Simulation summary

* YAu₂ (No. 139): r2SCAN mean atomic volume 20.9 Å³/atom